{"formula": "SrAg2Te2", "sg": "P-3m1", "xc": "DFT-LDA", "remark": "doubtful: it includes the strain energy of another functional's geometry", "formation enthalpy [eV per atom]": -0.7}
{"formula": "VNbTa2S10", "sg": "No. 6", "xc": "B1WC", "calculated band gap Eg [eV]": 1.6}